First-principles data

Task: estimate the r2SCAN on HSE06 geometries result for the complex formed by interstitial O and substitutional Pt in Si-I (charge +1, spin 1/2, about Cs symmetry, nucleus: Pt with 4 Si at 2.33 to 2.37 Å, part of the defect and with the most spin) (remark: probably depends on the cell's size).
Answer: ∫(ρ↑ − ρ↓) dV over the atom's Voronoi cell 0.144 electrons